Calculated properties

| Formula | Space group | Theory | Result |
|---|---|---|---|
| KB5O6(OH)4·2H2O | Aea2 | r²SCAN+rVV10 | K 3p electron count per atom (filled states) 6.0; barycentre of the filled part of the K 3p band referenced to the valence band edge E_v -10.11 eV; H 1s electron count per atom (filled states) 0.4; barycentre of the filled part of the H 1s band referenced to the valence band edge E_v -6.01 eV; B 2p electron count per atom (filled states) 1.1; barycentre of the filled part of the B 2p band referenced to the valence band edge E_v -4.47 eV |
| Cs2LaPuO6 | Fm-3m | r²SCAN+U | Pu 6d electron count per atom (filled states) 1.7; barycentre of the filled part of the Pu 6d band referenced to the valence band edge E_v -2.92 eV; Pu 5f electron count per atom (filled states) 4.7; barycentre of the filled part of the Pu 5f band referenced to the valence band edge E_v -1.74 eV; O 2p electron count per atom (filled states) 4.7; barycentre of the filled part of the O 2p band referenced to the valence band edge E_v -1.58 eV |